We ran TASK on O vacancy near the amorphous Al2O3/amorphous InGaZn4O7 interface (0.1 Å into the amorphous Al2O3 from interface 1, at a site bonded to 2 Al + 2 Zn) (remark: one site in one model; a metastable level in HSE06; not converged with the cell's size; the same calculation in HSE06 missed its lab check) and found that its transition level above valence band of amorphous InGaZn4O7 (+1/0) is 1.46 eV.
When interstitial O near the interface of amorphous HfO2 on amorphous InGaZn4O7 (1.2 Å into the amorphous HfO2 from interface 1, bonded to 2 O at charge +2, bonded to 2 Hf + 1 Zn at charge -2) is calculated with DFT (r2SCAN) (remark: one site in one model; a metastable level in HSE06; the glass itself may hold the carrier; the defect moves or rebonds away from this site; the same calculation in HSE06 missed its lab check), the transition level above valence band of amorphous InGaZn4O7 (0/-1) is 0.99 eV.